* monoclinic RbEuCr2O8 (No. 12): DFT-r2SCAN mean electron effective mass 22.00 m_e
* Y3In2Te6 (C2/m): r2SCAN+rVV10 states at the Fermi level per eV per atom of its element (Y 4d) 0.28, states at the Fermi level per eV per atom of its element (In 5s) 0.72, states at the Fermi level per eV per atom of its element (In 5p) 0.021, states at the Fermi level per eV per atom of its element (Te 5s) 0.017, states at the Fermi level per eV per atom of its element (Te 5p) 0.26